{"compound": "TaW₂Ru", "space_group": "F-43m, cubic", "method": "GGA-PBEsol", "elastic stiffness coefficient c44 [GPa]": 126.8, "direction-averaged Drude plasma frequency [eV]": 5.338, "orientation-averaged ρλ product [10⁻¹⁶ Ω m²]": 8.784, "ν (Hill average)": 0.315, "polycrystalline longitudinal sound velocity [km s⁻¹]": 5.158, "polycrystalline shear wave velocity [km s⁻¹]": 2.679}
{"compound": "InAl₄P₃As₂", "space_group": "R3m, rhombohedral", "system": "pressurized to 1.5 GPa", "method": "GFN1-xTB (tight binding)", "lowest zone-centre optic mode frequency (negative when imaginary) [cm-1]": 19.29}
{"compound": "Mg₂RuAl", "space_group": "P6₃/mmc, hexagonal", "method": "MACE-MPA-0 (machine-learned potential)", "bulk modulus K [GPa]": 85}
{"compound": "RbCa₂O₆At", "space_group": "R-3, rhombohedral", "method": "r²SCAN", "static relative permittivity": 9.1}